| Compound | Symmetry | System | Functional | ΔV/V_0 [%] |
|---|---|---|---|---|
| CS14 | R-3m, #166 | at a pressure of 1 GPa | HSE06+D3 | -10.88 |
| rhombohedral Ba2BiTaO6 | - | at a pressure of 12 GPa | PBEsol | -7.338 |
| HfFe4Al8 | I4/mmm, #139 | at a pressure of 2.5 GPa | PBEsol | -1.635 |
| PbRu2S6 | P-31m, #162 | at a pressure of 4 GPa | r2SCAN | -3.780 |